Formula	Symmetry	Case	measured	Theory	Result
orthorhombic tellurium trioxide	Pnnm	-	TeO3 (α): density = 5.07 g/cm³	r²SCAN+D3(BJ)	density 6.236 g/cm³; mean distance to the nearest neighbour 1.911 Å; lattice constant a 4.621 Å; lattice constant b 4.702 Å; mean distance from the Te site to its 2 nearest neighbours 1.900 Å
trigonal Ta2Nb2CN	P3m1	+2% biaxial strain in the (0001) plane, other dimensions held	-	PET-MAD-S 1.6 (machine-learned potential)	lowest optical phonon at the zone centre (negative if imaginary) 44.61 cm⁻¹